MgInMoF6 [P-31c] was studied in r2SCAN + spin-orbit coupling, where its Mo orbital moment for magnetization along the c axis equals -0.075 μ_B and its orbital moment μL of Mo with magnetisation parallel to [1 −1 0] equals -0.066 μ_B. Within r2SCAN + spin-orbit coupling, Ir2FeGa [I4/mmm] is found to have an Ir orbital moment for magnetization along the c axis of 0.064 μ_B, a Fe orbital moment for magnetization along the c axis of 0.065 μ_B, an orbital moment μL of Ir with magnetisation parallel to [110] of 0.075 μ_B and an orbital moment μL of Fe with magnetisation parallel to [110] of 0.078 μ_B. MnAl2 [I41/amd] was studied in r2SCAN + spin-orbit coupling, where its Mn orbital moment for magnetization along the c axis equals 0.025 μ_B and its orbital magnetic moment of manganese with spins along the a axis equals 0.023 μ_B. Ti5VCo6 [Immm] was studied in r2SCAN + spin-orbit coupling, where its orbital magnetic moment of vanadium with spins along the a axis equals -0.006 μ_B and its μ_orb of V (spins ∥ b) equals -0.007 μ_B.